Calculated properties

| Compound | Symmetry | Theory | L* | a* coordinate in CIELAB color space | Colour coordinate b* | C* |
|---|---|---|---|---|---|---|
| tetragonal Zn₅Sc₃ | I4/mmm, no. 139 | r2SCAN | 75 | 2 | -1 | 2 |
| tetragonal NaFr₂I | P4/mmm, no. 123 | r2SCAN+rVV10 | 64 | 0.00 | 34 | 34 |
| ScCoSn3 | Cmmm | r2SCAN | 77 | 3 | -1 | 3 |
| orthorhombic IrRh₅ | Cmmm, no. 65 | r2SCAN | 92 | -1 | 3 | 3 |
| rhombohedral Y₂SeS | R3m, no. 160 | r2SCAN | 80 | -1 | 37 | 37 |
| orthorhombic AlFeCrB₂ | Amm2, no. 38 | r2SCAN | 74 | 1 | 0.00 | 1 |
| rhombohedral Bi₂AsSe | R3̄m, no. 166 | r2SCAN+rVV10 | 93 | -1 | -1 | 1 |
| monoclinic RhLa₄PTe₂ | P2/m, no. 10 | r2SCAN+rVV10 | 66 | 0.00 | -1 | 1 |
| D03 W₃Ta | - | r2SCAN | 78 | 3 | 1 | 4 |
| orthorhombic Zn₅Ag₆Mg | Cmmm, no. 65 | r2SCAN | 83 | 14 | 3 | 14 |
| tetragonal Sn₃Ni₄Ca₂Ge | P4̄m2, no. 115 | r2SCAN | 78 | 2 | 15 | 15 |
| orthorhombic PtNiCa₂P₂ | Pmc2₁, no. 26 | r2SCAN | 74 | -2 | 6 | 6 |
| In5Te6 | C2/m | r2SCAN+rVV10 | 72 | -4 | -10 | 10 |
| LaAuSb2 | P4/nmm | r2SCAN+rVV10 | 80 | -4 | 0.00 | 4 |
| orthorhombic Sn₄InSe₅ | Immm, no. 71 | r2SCAN+rVV10 | 81 | -1 | -5 | 5 |
| hexagonal Zn₆Sc₂Y | P6/mmm, no. 191 | r2SCAN | 76 | 5 | 14 | 15 |
| Mg3Rh4Sn | R-3m | r2SCAN | 78 | 0.00 | 2 | 2 |
| monoclinic Ir₂Ca₃B | C2/c, no. 15 | r2SCAN | 72 | 1 | 3 | 3 |
| monoclinic Bi₂SnPd₈ | C2/m, no. 12 | r2SCAN | 81 | 0.00 | 4 | 4 |
| tetragonal Zn₅PtPd₂ | I4/mmm, no. 139 | r2SCAN | 86 | -1 | 19 | 19 |
| orthorhombic AlZr₂Ge₃ | Amm2, no. 38 | r2SCAN | 77 | 0.00 | -1 | 1 |
| tetragonal Zn₄Au₂Ni | I4/mmm, no. 139 | r2SCAN | 84 | 1 | 6 | 6 |
| orthorhombic Pd₂Sc₇TeSe | Imm2, no. 44 | r2SCAN | 70 | 4 | 7 | 8 |
| YbRu | Pm-3m | r2SCAN | 79 | -2 | 16 | 16 |